{"compound": "Nb12GaGe3", "space_group": "No. 202", "method": "DFT-r2SCAN", "density [g/cm^3]": 8.52, "energy above the convex hull of competing phases [meV per atom]": 52, "atomization energy per atom [eV/atom]": 6.04, "Fermi-level density of states [per eV per atom]": 1.45}
{"compound": "BaHg2As2", "space_group": "No. 62", "method": "DFT-r2SCAN", "density [g/cm^3]": 8.32, "energy above the convex hull of competing phases [meV per atom]": 32, "atomization energy per atom [eV/atom]": 2.30, "Fermi-level density of states [per eV per atom]": 0.03}